Simulation summary

DFT (PBEsol) run on AuAsO2 in P21/m, -1.6% biaxial strain parallel to (001) (remark: without LO-TO splitting) finished: highest phonon wavenumber at q = 0 (without LO–TO splitting) = 641 cm-1
r2SCAN+D3(BJ) run on BaAs in P-6m2 finished: calculated band-gap energy = 0.49 eV
DFT (PBEsol) run on CuZn2Al in Pmm2 finished: Hill-averaged Poisson ratio = 0.358, polycrystalline longitudinal sound velocity = 4.772 km/s, speed of sound (shear waves, polycrystal) = 2.247 km/s, Debye temperature ΘD from the average sound velocity = 316.3 K
DFT (PBEsol) run on Sc2RuPt in P4/mmm, +3% biaxial strain in the (100) plane finished: cell volume per atom = 17.1 Å3/atom